Computed values

At the rev-vdW-DF2 level, CH₂F₂ on a distorted clean cubic TaN(100) surface (0.65 intact molecules per nm²) (remark: the thin slab distorts; the surface is metastable, as it has a lower form) shows a closest bonding distance of adsorbate F to surface Ta of 2.61 Å.
At the vdW-DF2 level, HF on an initially clean (100) surface of TaC (0.78 intact molecules per nm²) (remark: at best metastable, as a reacted form is lower in r2SCAN+rVV10) shows a closest bonding distance of adsorbate F to surface Ta of 2.62 Å.
At the rev-vdW-DF2 level, WF₆(ads) on clean Ta(110) (0.81 intact molecules per nm²) (remark: at best metastable, as a reacted form is lower in r2SCAN+rVV10) shows a closest bonding distance of adsorbate F to surface Ta of 2.12 Å.